First-principles data

- CuZn$_{2}$MnSe$_{4}$ (I-42m): r2SCAN Cu phonon band center 132 1/cm, Zn phonon band center 142 1/cm, Mn phonon band center 174 1/cm, Se phonon band center 151 1/cm
- KMgH3 (Pm-3m): r2SCAN K phonon band center 137 1/cm, Mg phonon band center 244 1/cm, H phonon band center 869 1/cm
- Ca$_{2}$HfO$_{4}$ (Pbca): r2SCAN Ca phonon band center 226 1/cm, Hf phonon band center 161 1/cm, O phonon band center 399 1/cm
- SrAl4O7 (C2/c): r2SCAN Sr phonon band center 136 1/cm, Al phonon band center 482 1/cm, O phonon band center 490 1/cm
- Al2SeS2 (I41md): r²SCAN+rVV10 Al phonon band center 323 1/cm, Se phonon band center 126 1/cm, S phonon band center 275 1/cm
- Cs$_{2}$H$_{2}$P$_{2}$O$_{7}$ (C2/c): r2SCAN Cs phonon band center 58 1/cm, H phonon band center 1575 1/cm, P phonon band center 622 1/cm, O phonon band center 491 1/cm
- usovite (Ba$_{2}$CaMgAl$_{2}$F$_{14}$): r2SCAN Ba phonon band center 94 1/cm, Ca phonon band center 226 1/cm, Mg phonon band center 349 1/cm, Al phonon band center 469 1/cm, F phonon band center 309 1/cm
- HIO$_{3}$ (P2$_{1}$2$_{1}$2$_{1}$): r²SCAN+rVV10 H phonon band center 1577 1/cm, I phonon band center 189 1/cm, O phonon band center 412 1/cm
- ordered MgSiAs$_{1.5}$P$_{0.5}$ (C2): r2SCAN Mg phonon band center 242 1/cm, Si phonon band center 341 1/cm, As phonon band center 169 1/cm, P phonon band center 288 1/cm
- CaRh2Ge2 (I4/mmm): r2SCAN Ca phonon band center 160 1/cm, Rh phonon band center 170 1/cm, Ge phonon band center 193 1/cm
- BaCoRhO$_{6}$ (P1): r²SCAN+U Ba phonon band center 89 1/cm, Co phonon band center 331 1/cm, Rh phonon band center 256 1/cm, O phonon band center 433 1/cm
- In$_{3}$PO$_{4}$ (P6$_{3}$): r2SCAN In phonon band center 75 1/cm, P phonon band center 610 1/cm, O phonon band center 448 1/cm